Computed values

With r²SCAN, we obtain for BaHf/Al2O3 (remark: a learned potential made the glass; this method failed a lab check: effective work function on HfO₂) a metal gate effective work function of 3.27 eV.
Calculations on Ir3Ti/Al2O3 with r²SCAN (remark: a learned potential made the glass; this method failed a lab check: effective work function on HfO₂) yield a metal gate effective work function of 4.66 eV.